DFT results

1. gaseous SiClF3: PBE0-D3(BJ) permanent dipole moment 0.66 D, ε_HOMO -10.47 eV, theoretical E_LUMO − E_HOMO 9.95 eV, zero-point energy 29.5 kJ/mol, standard molar entropy S°_m(298 K) 308 J/(mol K)
2. gaseous InCl3(NMe3): PBE0-D3(BJ) μ 6.26 D, ε_HOMO -8.65 eV, theoretical ΔE_HOMO-LUMO 7.08 eV, ZPE 333.5 kJ/mol, absolute entropy at 298 K (standard state) 457 J/(mol K), harmonic wavenumber of the most intense infrared absorption 365 cm⁻¹
3. gaseous MoCl6, name: molybdenum hexachloride: ωB97M-V without VV10//ωB97X-D3(BJ) molecular dipole moment 0.00 D
4. gaseous Ni(CH2CHCH2)(NH2NH): ωB97X-D3(BJ) molecular dipole moment 2.89 D
5. gaseous Te(SiMe3)F, name: fluoro(trimethylsilyl)tellurium: ωB97M-V without VV10//ωB97X-D3(BJ) molecular dipole moment 3.31 D
6. gaseous HfCl2(NH2)2, name: diamidodichlorohafnium: ωB97M-V without VV10//ωB97X-D3(BJ) molecular dipole moment 3.08 D
7. an isolated pair of neutral Be and Pd atoms, lowest electronic state found, positive if the Pd end is positive: scalar-relativistic r2SCAN dipole at 0.4 Å internuclear separation -2.38 D, dipole at 0.45 Å internuclear separation -2.59 D, dipole at 0.5 Å internuclear separation -2.78 D, dipole at 0.6 Å internuclear separation -3.36 D, dipole at 0.7 Å internuclear separation -4.56 D, dipole at 0.8 Å internuclear separation -5.40 D
8. gaseous InMe2(hfac), hfac: hexafluoroacetylacetonato: PBE0-D3(BJ) μ 2.37 D, ε_HOMO -7.58 eV, theoretical ΔE_HOMO-LUMO 4.89 eV, ZPE 362.8 kJ/mol, absolute entropy at 298 K (standard state) 598 J/(mol K), harmonic wavenumber of the most intense infrared absorption 1718 cm⁻¹
9. gaseous HOCl, name: hypochlorous acid: ωB97M-V without VV10//ωB97X-D3(BJ) molecular dipole moment 1.54 D
10. free pair of neutral copper and lead atoms, sign convention: + for a positive Pb end, state: lowest found: scalar-relativistic r2SCAN dipole at 0.8 Å internuclear separation -0.36 D, dipole at 0.9 Å internuclear separation 0.68 D, dipole at 1 Å internuclear separation 0.06 D, dipole at 1.1 Å internuclear separation 0.24 D, dipole at 1.2 Å internuclear separation 0.45 D, dipole at 1.3 Å internuclear separation 0.50 D
11. gaseous Mn(OAc), name: (acetato)manganese: ωB97M-V without VV10//ωB97X-D3(BJ) molecular dipole moment 0.80 D
12. an isolated pair of neutral Xe and Ba atoms, lowest electronic state found, positive if the Ba end is positive: scalar-relativistic r2SCAN dipole at 0.35 Å internuclear separation -0.97 D, dipole at 0.4 Å internuclear separation 0.59 D, dipole at 0.45 Å internuclear separation 0.82 D, dipole at 0.5 Å internuclear separation -0.25 D, dipole at 0.6 Å internuclear separation 0.41 D, dipole at 0.7 Å internuclear separation -0.83 D
13. gaseous MoF4(NH2), name: amidotetrafluoromolybdenum: ωB97M-V without VV10//ωB97X-D3(BJ) molecular dipole moment 2.83 D
14. free pair of neutral sulfur and palladium atoms, sign convention: + for a positive Pd end, state: lowest found: scalar-relativistic r2SCAN dipole at 1.2 Å internuclear separation 0.56 D, dipole at 1.3 Å internuclear separation 1.01 D, dipole at 1.4 Å internuclear separation 1.33 D, dipole at 1.5 Å internuclear separation 1.59 D, dipole at 1.6 Å internuclear separation 1.82 D, dipole at 1.8 Å internuclear separation 2.24 D
15. gaseous Sb(vinyl)3, name: trivinylantimony: ωB97M-V without VV10//ωB97X-D3(BJ) molecular dipole moment 0.52 D
16. gaseous PMe2(hmds), hmds: bis(trimethylsilyl)amido: PBE0-D3(BJ) μ 1.12 D, ε_HOMO -6.11 eV, theoretical ΔE_HOMO-LUMO 5.82 eV, ZPE 802.0 kJ/mol, absolute entropy at 298 K (standard state) 604 J/(mol K), harmonic wavenumber of the most intense infrared absorption 987 cm⁻¹
17. gaseous Ta(CH3)3Cl2: PBE0-D3(BJ) permanent dipole moment 0.04 D, ε_HOMO -8.26 eV, theoretical E_LUMO − E_HOMO 5.89 eV, zero-point energy 283.5 kJ/mol, standard molar entropy S°_m(298 K) 432 J/(mol K)
18. gaseous PF4, name: phosphorus tetrafluoride: ωB97M-V without VV10//ωB97X-D3(BJ) molecular dipole moment 0.55 D
19. gaseous Zr(tBu)Cl3, name: (tert-butyl)trichlorozirconium: ωB97M-V without VV10//ωB97X-D3(BJ) molecular dipole moment 2.36 D
20. free pair of neutral helium and chromium atoms, sign convention: + for a positive Cr end, state: lowest found: scalar-relativistic r2SCAN dipole at 0.05 Å internuclear separation 0.59 D, dipole at 0.07 Å internuclear separation 0.75 D, dipole at 0.1 Å internuclear separation 0.73 D, dipole at 0.125 Å internuclear separation 0.65 D, dipole at 0.15 Å internuclear separation 0.60 D, dipole at 0.2 Å internuclear separation 0.31 D
21. gaseous ZnEt(OSiH3), name: ethyl(siloxo)zinc: ωB97M-V without VV10//ωB97X-D3(BJ) molecular dipole moment 2.58 D
22. free pair of neutral neon and cesium atoms, sign convention: + for a positive Cs end, state: lowest found: scalar-relativistic r2SCAN dipole at 1.2 Å internuclear separation 1.84 D, dipole at 1.3 Å internuclear separation 1.37 D, dipole at 1.4 Å internuclear separation 1.01 D, dipole at 1.5 Å internuclear separation 0.70 D, dipole at 1.6 Å internuclear separation 0.41 D, dipole at 1.8 Å internuclear separation -0.01 D
23. gaseous W(CO)5: PBE0-D3(BJ) μ 2.82 D, ε_HOMO -6.98 eV, theoretical ΔE_HOMO-LUMO 3.47 eV, ZPE 109.6 kJ/mol, absolute entropy at 298 K (standard state) 443 J/(mol K), harmonic wavenumber of the most intense infrared absorption 2072 cm⁻¹
24. gaseous cyclo[CH(CH2CH3)CH2CH2CH2CH2]: PBE0-D3(BJ) permanent dipole moment 0.07 D, ε_HOMO -8.59 eV, theoretical E_LUMO − E_HOMO 8.46 eV, zero-point energy 518.2 kJ/mol, standard molar entropy S°_m(298 K) 367 J/(mol K)